Simulation summary

compound, case, method, result
aqueous C3H6NO3⁻, "singlet, protonated at alcohol O; ligand, in any protonation state: L-serinate", B3LYP-D4/C-PCM with no outer waters, bond distance d(O–H) for the H with the most positive atomic charge 0.977 Å; E_ZPE 261.7 kJ mol⁻¹
[Ni(C6H4NO2)(H2O)4]+ (solvent: water), "octahedral, triplet, ligand bound by 1 carboxyl O and 1 ring N; ligand, in any protonation state: picolinate", B3LYP-D4/C-PCM with no outer waters, bond distance d(O–H) for the H with the most positive atomic charge 0.971 Å; E_ZPE 504.9 kJ mol⁻¹; coordination number of the Ni center 6
[Ni(C2H4NO2)(OH)(H2O)3] species in an aqueous medium, "octahedral, triplet, ligand bound by 1 amine N and 1 carboxyl O; ligand, in any protonation state: glycinate", B3LYP-D4/C-PCM with no outer waters, bond distance d(O–H) for the H with the most positive atomic charge 0.971 Å; E_ZPE 409.6 kJ mol⁻¹; coordination number of the Ni center 6
aqueous [Cu(C3H6NO3)(H2O)4]⁺, "octahedral, doublet, ligand bound by 1 amine N and 1 carboxyl O, protonated at alcohol O; ligand, in any protonation state: L-serinate", B3LYP-D4/C-PCM with no outer waters, bond distance d(O–H) for the H with the most positive atomic charge 0.972 Å; E_ZPE 527.5 kJ mol⁻¹; coordination number of the Cu center 6
aqueous [Ga(C2H3N3)(H2O)5]³⁺, "octahedral, singlet, ligand bound by 1 ring N, protonated at ring N; ligand, in any protonation state: 1,2,3-triazole", B3LYP-D4/C-PCM with no outer waters, bond distance d(O–H) for the H with the most positive atomic charge 0.974 Å; E_ZPE 497.5 kJ mol⁻¹; coordination number of the Ga center 6
aqueous [Zr(OH)3(H2O)3]⁺, "distorted octahedral, singlet", B3LYP-D4/C-PCM with no outer waters, bond distance d(O–H) for the H with the most positive atomic charge 0.971 Å; E_ZPE 281.1 kJ mol⁻¹; coordination number of the Zr center 6
aqueous [WO2F3(H2O)]⁻, "distorted octahedral, singlet", B3LYP-D4/C-PCM with no outer waters, bond distance d(O–H) for the H with the most positive atomic charge 0.971 Å; E_ZPE 96.0 kJ mol⁻¹; coordination number of the W center 6
[Cu(C6H5O7)(H2O)3]− in water, "octahedral, doublet, ligand bound by 1 alcohol OH and 2 carboxyl O, protonated at coordinated alcohol O; ligand, in any protonation state: citrate", B3LYP-D4/C-PCM with no outer waters, bond distance d(O–H) for the H with the most positive atomic charge 0.972 Å; E_ZPE 501.4 kJ mol⁻¹; coordination number of the Cu center 6
C6H6O2 dissolved in water, "singlet, protonated at phenolic O ×2; ligand, in any protonation state: catecholate", B3LYP-D4/C-PCM with no outer waters, bond distance d(O–H) for the H with the most positive atomic charge 0.970 Å; E_ZPE 284.4 kJ mol⁻¹
[Cr(HO2)2(OH)(H2O)3] species in an aqueous medium, "octahedral, quartet, ligand bound by 2 O, protonated at O ×2; ligand, in any protonation state: peroxide", B3LYP-D4/C-PCM with no outer waters, bond distance d(O–H) for the H with the most positive atomic charge 0.971 Å; E_ZPE 320.7 kJ mol⁻¹; coordination number of the Cr center 6
aqueous [Ti(C6H7O7)(OH)(H2O)3]²⁺, "distorted octahedral, singlet, ligand bound by 1 alcohol O and 1 carboxyl O, protonated at carboxyl O ×3; ligand, in any protonation state: citrate", B3LYP-D4/C-PCM with no outer waters, bond distance d(O–H) for the H with the most positive atomic charge 0.973 Å; E_ZPE 606.5 kJ mol⁻¹; coordination number of the Ti center 6
[Cu(C2H3O2)(OH)]− in water, "linear, singlet, ligand bound by 1 carboxyl O; ligand, in any protonation state: acetate", B3LYP-D4/C-PCM with no outer waters, bond distance d(O–H) for the H with the most positive atomic charge 0.969 Å; E_ZPE 162.8 kJ mol⁻¹; coordination number of the Cu center 2